First-principles data

[r²SCAN on HSE06 geometries] 4H-SiC, N_i defect, 4H polytype, charge +2, spin 1/2, about Cs symmetry, nucleus: C with 4 Si at 1.84 to 1.90 Å, 3.66 Å from the atom with the most spin, mean of 4 alike: spin density integrated over the atom's Voronoi cell = 0.025 electrons
[PBEsol on HSE06 geometries] Si, Pd_Si defect, charge -1, spin 1/2, about C1 symmetry, nucleus: Si with 3 Si at 2.34 to 2.37 Å and 1 Pd at 2.35 Å, 2.35 Å from the atom with the most spin (remark: not the lowest state that a search found; the ground state is unsure): spin density integrated over the atom's Voronoi cell = 0.118 electrons